CHCHC(ads) on NiAl(100) with Al termination
functional: r2SCAN+rVV10//rev-vdW-DF2
remark: the same calculation in rev-vdW-DF2 missed its lab check
formation energy (against CH4(g) and H2(g)): 3.64 eV

gaseous Al(OMe)2, name: dimethoxoaluminium
functional: binary-encounter-Bethe (BEB) theory on G0W0 levels//ωB97X-D3(BJ)
remark: not checked against measurements
electron energy at the peak of the ionization cross section: 76 eV